{"compound": "triclinic C26H48N2O4", "space_group": "P-1", "method": "r2SCAN+rVV10", "hole mass (at 15° from b) [m_e]": 12}
{"compound": "RbHoSiSe4", "space_group": "P21/m", "method": "r2SCAN+rVV10", "hole mass (along b) [m_e]": 0.34, "hole mass (along a) [m_e]": 4.5, "hole mass (normal to the ab plane) [m_e]": 5.5}
{"compound": "triclinic MnTa2S6", "space_group": "P-1", "method": "r2SCAN+rVV10", "hole mass (at 12° from [11−1]) [m_e]": 0.94, "hole mass (at 28° from a) [m_e]": 2.8, "hole mass (at 16° from [1−1−1]) [m_e]": 10}
{"compound": "orthorhombic CeMg2TiN4", "space_group": "Pmn21", "method": "DFT-r2SCAN", "hole mass (along c) [m_e]": 0.44, "hole mass (along a) [m_e]": 5.2, "hole mass (along b) [m_e]": 7.3}
{"compound": "triclinic TlBiMn2Cl8", "space_group": "P-1", "method": "r2SCAN+U+rVV10", "hole mass (along [110]) [m_e]": 1.2, "hole mass (at 16° from [1−1−1]) [m_e]": 13, "hole mass (at 15° from [1−11]) [m_e]": 13}
{"compound": "monoclinic Na2Al2TeS3", "space_group": "C2", "method": "r2SCAN+rVV10", "hole mass (along c) [m_e]": 1.5, "hole mass (normal to the bc plane) [m_e]": 2.5, "hole mass (along b) [m_e]": 3.2}
{"compound": "monoclinic NiMoO4·H2O", "space_group": "C2/c", "method": "r2SCAN+U", "hole mass (along b) [m_e]": 1.5, "hole mass (at 5° from a) [m_e]": 2.5, "hole mass (at 5° from the normal to the ab plane) [m_e]": 15}
{"compound": "monoclinic SnPO4", "space_group": "P21/c", "method": "DFT-r2SCAN", "hole mass (along b) [m_e]": 4.2, "hole mass (at 8° from c) [m_e]": 7.5, "hole mass (at 8° from the normal to the bc plane) [m_e]": 12}
{"compound": "monoclinic Tb(CH3ON)2(HCO2)3", "space_group": "C2", "method": "DFT-r2SCAN", "hole mass (at 13° from the normal to the ab plane) [m_e]": 2.8, "hole mass (along b) [m_e]": 10, "hole mass (at 13° from a) [m_e]": 13}
{"compound": "monoclinic Se2Cl2", "space_group": "P21/c", "method": "r2SCAN+rVV10", "hole mass (at 9° from c) [m_e]": 1.7, "hole mass (at 9° from the normal to the bc plane) [m_e]": 6.0, "hole mass (along b) [m_e]": 18}
{"compound": "orthorhombic K2PdP2", "space_group": "Cmcm", "method": "r2SCAN+rVV10", "hole mass (along c) [m_e]": 0.26, "hole mass (along b) [m_e]": 17}
{"compound": "tetragonal Rb2SnBr5Cl", "space_group": "I4mm", "method": "r2SCAN+rVV10", "hole mass (in the ab plane) [m_e]": 0.95, "hole mass (along c) [m_e]": 13}
{"compound": "SrCaTeSe", "space_group": "R3m", "method": "r2SCAN+rVV10", "hole mass (in the ab plane) [m_e]": 0.56, "hole mass (along c) [m_e]": 1.0}
{"compound": "triclinic Co(H3PO4)2(H2PO4)2", "space_group": "P-1", "method": "r2SCAN+U+rVV10", "hole mass (at 16° from [110]) [m_e]": 25, "hole mass (at 19° from a) [m_e]": 37}
{"compound": "trigonal CaBiRuO6", "space_group": "P-31c", "method": "DFT-r2SCAN", "hole mass (in the ab plane) [m_e]": 2.1, "hole mass (along c) [m_e]": 12}
{"compound": "monoclinic AsOF", "space_group": "P21", "method": "r2SCAN+rVV10", "hole mass (along b) [m_e]": 1.2, "hole mass (along a) [m_e]": 2.5, "hole mass (normal to the ab plane) [m_e]": 4.5}
{"compound": "monoclinic Tl3Pm2TmSe6", "space_group": "C2/m", "method": "r2SCAN+rVV10", "hole mass (normal to the ab plane) [m_e]": 0.17, "hole mass (along a) [m_e]": 0.42, "hole mass (along b) [m_e]": 0.42}
{"compound": "monoclinic C4H3BrClN3", "space_group": "P21/c", "method": "r2SCAN+rVV10", "hole mass (along b) [m_e]": 2.3, "hole mass (at 23° from a) [m_e]": 4.7, "hole mass (along [101]) [m_e]": 12}
{"compound": "monoclinic CdAl2GeO6", "space_group": "C2/c", "method": "DFT-r2SCAN", "hole mass (at 15° from a) [m_e]": 4.0, "hole mass (at 15° from the normal to the ab plane) [m_e]": 14}
{"compound": "EuCd2I6", "space_group": "R-3m", "method": "r2SCAN+rVV10", "hole mass (in the ab plane) [m_e]": 6.8}
{"compound": "monoclinic Sr2Co(BO3)2", "space_group": "C2/m", "method": "r2SCAN+U", "hole mass (along a) [m_e]": 3.6, "hole mass (along b) [m_e]": 8.1, "hole mass (normal to the ab plane) [m_e]": 27}
{"compound": "monoclinic C16H13ClN2O3", "space_group": "Cc", "method": "r2SCAN+rVV10", "hole mass (along b) [m_e]": 3.4, "hole mass (at 13° from the normal to the bc plane) [m_e]": 14}
{"compound": "tetragonal HfF4", "space_group": "I41/amd", "method": "DFT-r2SCAN", "hole mass (in the ab plane) [m_e]": 9.0, "hole mass (along c) [m_e]": 1.3}
{"compound": "monoclinic K2Dy4Cu4S9", "space_group": "C2/m", "method": "DFT-r2SCAN", "hole mass (along b) [m_e]": 0.53, "hole mass (at 2° from [10−1]) [m_e]": 2.0, "hole mass (at 7° from [101]) [m_e]": 2.7}